Simulation summary

r²SCAN run on intermetallic Ca2Pt2Ga (11-1) (C2/c) finished: surface energy per unit area = 1.00 J m⁻²
r²SCAN+rVV10 run on PdSnSe2 (C2/m), (100) surface finished: surface energy per unit area = 0.25 J m⁻²
r²SCAN+rVV10 run on Sr3IrO6 (P21/c), (001) surface finished: surface energy per unit area = 1.24 J m⁻²
r²SCAN+rVV10 run on alpha-ZnAl2S4 (100) finished: surface energy per unit area = 0.81 J m⁻²
r²SCAN run on intermetallic Sc2Ir3Al (010) (Cmmm) finished: surface energy per unit area = 2.10 J m⁻²
r²SCAN run on Nb2SnC MAX phase (P63/mmc), (0001) surface finished: surface energy per unit area = 1.65 J m⁻²
r²SCAN run on Cr3CN (131) (Cmcm) finished: surface energy per unit area = 1.99 J m⁻²
r²SCAN run on Sr3V2O8 (R-3m), (01-18) surface finished: surface energy per unit area = 0.81 J m⁻²
r²SCAN run on Cu3Au-type Ag3Au (111) finished: surface energy per unit area = 0.92 J m⁻²
r²SCAN run on Au7CdAl2 (P21), (011) surface (remark: perhaps lowered by a distortion) finished: surface energy per unit area = 0.81 J m⁻²
r²SCAN run on niobium oxide Nb2O3 (C2/c), (100) facet finished: surface energy per unit area = 1.36 J m⁻²
r²SCAN run on rock-salt ZrB (211) (Fm-3m) finished: surface energy per unit area = 1.53 J m⁻²
r²SCAN+rVV10 run on As5Se8 (311) (F-43m) (remark: perhaps lowered by a distortion) finished: surface energy per unit area = 0.25 J m⁻²
r²SCAN+rVV10 run on yttrium gallium sulfide YGaS3 (Ama2), (010) facet finished: surface energy per unit area = 0.09 J m⁻²
r²SCAN+rVV10 run on scandium carbide Sc4C3 (I-43d), (100) facet finished: surface energy per unit area = 2.10 J m⁻²
GGA-PBEsol run on Ti6Si2B (21-30) (P-62m) finished: surface energy per unit area = 2.58 J m⁻²